## ordered YSc0.5Al0.5N2 [R3m, rhombohedral], R3m ordered phase, 30% dissimilar pairs
GGA-PBE results
remark: doubtful: it includes the strain energy of another functional's geometry
E − E(R3m order, 20% unlike pairs): -3.489 meV per atom